## Sr2Si5N8 (No. 31), neutral vacant N site, N-rich
DFT-r2SCAN results
defect formation energy: 4.65 eV